Computed values

crystal  space group  system  functional  remark  result
cubic Cr2CoTl  Fm-3m, no. 225  -  PBE  -  volume 16 Å³ per atom
monoclinic Al8C3Si3  Cm, no. 8  -1% biaxial strain in the (001) plane  RPBE  -  density of states N(E) averaged over approximately EF ± 0.4 eV 0.189 states/eV per atom
Fe5Co4Pt  P4/mmm  -  PBEsol  -  net magnetic moment μ 2.1 Bohr magnetons per atom
MnFe2Co4Ni5  Pmmm  +3.6% uniaxial strain along [001], other dimensions held  PBEsol  doubtful  elastic strain energy 10.63 meV per atom
orthorhombic RbFeVF6  Imma, no. 74  -  r2SCAN  -  net magnetic moment μ 0.0 Bohr magnetons per atom
orthorhombic TiTaGe2Si2  F222, no. 22  -  PW91  -  volume 15 Å³ per atom
TaVC2  P4/mmm  -  SCAN  -  volume 10 Å³ per atom
trigonal Mo2S2SeTe  P3m1, no. 156  -  rVV10  -  harmonic mean of the directional hole effective masses 0.945 mₑ